Formula & Space group & Method & Remark & Result \\
\hline
monoclinic Hg1 K2 S1 Se3 Si1 & Cm & PBEsol & doubtful & hole conductivity effective mass (directional harmonic mean) 1.004 m_0 \\
SrMgS2 & P4/mmm & WC & - & hole conductivity effective mass (directional harmonic mean) 0.430 m_0 \\
cubic Hf1 Li3 Na1 S4 & P-43m & AM05 & - & hole conductivity effective mass (directional harmonic mean) 2.022 m_0; GH 8.98 GPa; Hill Young's modulus EH 23.59 GPa; elastic stiffness c11 44.43 GPa; elastic stiffness c12 9.33 GPa; elastic stiffness c44 5.53 GPa \\
Na2HOCl & P4mm & rVV10 & doubtful & hole conductivity effective mass (directional harmonic mean) 1.776 m_0 \\
trigonal Al4 As1 Ga2 P5 & P3m1 & LDA & - & hole conductivity effective mass (directional harmonic mean) 0.342 m_0 \\
Pb2In2O5 & P4/mmm & r2SCAN & doubtful: two programs disagree under PBEsol & hole conductivity effective mass (directional harmonic mean) 0.993 m_0 \\
rhombohedral Ga4 Ge3 O14 Si1 & R-3m & PBEsol & - & hole conductivity effective mass (directional harmonic mean) 1.255 m_0; GH 48.02 GPa; Hill Young's modulus EH 134.2 GPa; elastic stiffness c11 284.3 GPa; elastic stiffness c12 134.8 GPa \\
tetragonal H1 In1 O3 Sr2 & I4mm & LDA & - & hole conductivity effective mass (directional harmonic mean) 0.694 m_0 \\
orthorhombic zirconium orthogermanate & Cmmm & LDA & - & hole conductivity effective mass (directional harmonic mean) 1.656 m_0; GH 111.8 GPa; Hill Young's modulus EH 289.3 GPa; Voigt-Reuss-Hill Poisson ratio ν_VRH 0.294; speed of sound (longitudinal, polycrystalline) 8.126 km/s \\
monoclinic Al2 S2 Se1 & C2/m & rVV10 & - & hole conductivity effective mass (directional harmonic mean) 0.630 m_0; GH 18.50 GPa; Hill Young's modulus EH 46.48 GPa; Voigt-Reuss-Hill Poisson ratio ν_VRH 0.256 \\
rhombohedral Ge1 Mg1 O6 Y2 & R-3 & PBEsol & doubtful & hole conductivity effective mass (directional harmonic mean) 1.114 m_0 \\
monoclinic Ca1 Cl1 O1 & C2/m & PBEsol+D3 & doubtful & hole conductivity effective mass (directional harmonic mean) 2.295 m_0 \\
AcInS2 & P21/m & PBEsol & - & hole conductivity effective mass (directional harmonic mean) 1.196 m_0; GH 33.11 GPa; Hill Young's modulus EH 84.08 GPa; Voigt-Reuss-Hill Poisson ratio ν_VRH 0.270; speed of sound (longitudinal, polycrystalline) 3.950 km/s \\
tetragonal Al1 B1 Cu2 Se4 & I-4 & LDA & - & hole conductivity effective mass (directional harmonic mean) 0.388 m_0 \\
trigonal Ag1 Se2 Y1 & P3m1 & r2SCAN & - & hole conductivity effective mass (directional harmonic mean) 0.504 m_0 \\
monoclinic Al1 Ga1 Sb2 & P2_1/m & TASK & - & hole conductivity effective mass (directional harmonic mean) 0.194 m_0 \\